Computed values

Formula & System & Method & Remark & Result \\
\hline
glassy Ga2O3 & Ga atom (bonded to 5 O at 1.87 to 2.05 Å) (the lower in coupling of 2 such), undefected host, quenched structure no. 8 & DFT-r2SCAN & such values missed their lab check; a learned potential made the glass & quadrupole coupling C_Q of ⁷¹Ga 9.2 MHz; field-gradient asymmetry η 0.44 \\
(111) face of bare aluminum & ordered monolayer of the carboxylic acid C7H6O2 (R-COOH → RCOO* + ½ H2, R = phenyl), grafting density 3.63 molecules/nm², 1 per simulation cell & BEEF-vdW on rev-vdW-DF2 geometries & not checked against measurements; a thicker slab binds a little more weakly & reaction energy per molecule (from the uncoated surface and the gas, negative if favourable) -1.95 eV \\